DFT results

We ran HSE06 with r2SCAN's spin-orbit shift on a ZrNI/Mo0.25W0.75Se2 heterobilayer and found that its calculated energy gap of Mo0.25W0.75Se2 is 1.74 eV and its calculated energy gap of ZrNI is 1.17 eV. When a SnS/CdPSe3 heterobilayer is calculated with HSE06 with r2SCAN's spin-orbit shift, the calculated energy gap of CdPSe3 is 2.37 eV and the calculated energy gap of SnS is 2.13 eV.